Simulation summary

Task: estimate the HSE06 result for the (11-20) surface of Cd4Se3Te (space group R3m) (10.9 Å film).
Answer: calculated Eg (direct) 1.931 eV

Task: estimate the HSE06 result for the (110) surface plane of B1 strontium monosulfide (6.3 Å film).
Answer: calculated Eg (direct) 2.218 eV
Experimentally, bulk SrS (NaCl type, Fm-3m) has a smallest direct gap of 4.83 eV (single crystal, 2 K, direct gap at X point).

Task: estimate the HSE06 result for In3P2As (space group Pmn2_1).
Answer: calculated Eg (direct) 0.910 eV

Task: estimate the HSE12s result for Sc2CF2 (space group P-3m1).
Answer: calculated Eg (direct) 2.429 eV and hole effective mass (harmonic mean over directions) 1.019 m_0

Task: estimate the HSE06 result for the (100) surface plane of RbTl2F7 (space group Cmmm) (6.9 Å film).
Answer: calculated Eg (direct) 4.528 eV

Task: estimate the GW (G₀W₀@r2SCAN) result for the (100) surface of Tl5Br4I (space group C2/m) (6.8 Å film).
Answer: calculated Eg (direct) 4.684 eV

Task: estimate the HSE06 result for a (11-20) film of MgCd2HgTe4 (about 9 Å thick, with S for the outermost Te).
Answer: calculated Eg (direct) 1.744 eV

Q: What does HSE06 give for the (010) surface plane of AgCdInSe3 (space group Cm) (8.5 Å film)?
A: The calculated Eg (direct) is 1.966 eV.

Q: What does HSE06 give for the (010) surface plane of potassium dititanate (K2Ti2O5) (space group C2/m) (5.7 Å film)?
A: The calculated Eg (direct) is 5.167 eV.

Q: What does HISS give for Mg2ZnN2 (space group C2/m)?
A: The calculated Eg (direct) is 2.369 eV.

Task: estimate the LDA result for the (110) surface plane of Cu2HfS3 (space group C2/m) (10.8 Å film).
Answer: calculated Eg (direct) 0.917 eV

Q: What does HSE06 give for the (001) surface plane of K2TiBr4I2 (space group C2/m) (12.5 Å film)?
A: The calculated Eg (direct) is 2.438 eV.

Q: What does LDA give for the (010) surface of BaHOBr (space group Pnma) (8.6 Å film)?
A: The calculated Eg (direct) is 4.064 eV.

Q: What does HSE06 give for the (100) surface plane of Na3GaI4 (space group I4/mmm) (12.8 Å film)?
A: The calculated Eg (direct) is 3.271 eV.

Q: What does HSE06 give for ScBi3S6 (space group P2_1/m)?
A: The calculated Eg (direct) is 1.846 eV and the hole effective mass (harmonic mean over directions) is 0.991 m_0.

Q: What does PBEsol give for the (11-20) surface of RbKAg2Te2 (space group P-3m1) (11.8 Å film)?
A: The calculated Eg (direct) is 1.290 eV.

Q: What does HSE06 give for the (11-20) surface plane of Ac2S2Te (space group P-3m1) (9.7 Å film)?
A: The calculated Eg (direct) is 2.847 eV.

Q: What does PBEsol give for the (010) surface plane of Ag2CdSiS3Se (space group Cm) (15.7 Å film)?
A: The calculated Eg (direct) is 1.297 eV.

Task: estimate the PBEsol+D3(BJ) result for the (11-20) surface of GaBAs2 (space group P3m1) (7.3 Å film).
Answer: calculated Eg (direct) 1.222 eV

Task: estimate the HISS result for the (11-20) surface plane of Mg2CdHgTe4 (space group P3m1) (9.2 Å film).
Answer: calculated Eg (direct) 2.635 eV

Q: What does HSE06 give for a (11-20) surface slab of BaCdOS (about 8 Å thick (on the ordered crystal's own axes), with Ca for the outermost Ba)?
A: The calculated Eg (direct) is 3.302 eV.

Task: estimate the GAM result for the (010) surface of Mg6SSe5 (space group C2/m) (17.2 Å film).
Answer: calculated Eg (direct) 1.149 eV

Task: estimate the rVV10 result for an isolated sheet of Zr3S5Te (space group P31m) (3 layers).
Answer: calculated Eg (direct) 1.070 eV

Task: estimate the HSEsol result for the (11-20) surface plane of SnGeSeTe (space group R3m) (8.4 Å film).
Answer: calculated Eg (direct) 1.345 eV